Q: What does r²SCAN give for a Ga vacancy near the amorphous SiO2/amorphous InGaZnO4 interface (2.6 Å into the a-InGaZnO4 from interface 1) (remark: one site in one model; the glass itself may hold the carrier; includes a wider rearrangement of the stack; the same calculation in HSE06 missed its lab check)?
A: The defect level (-1/-3) above E_V of a-InGaZnO4 is 0.71 eV.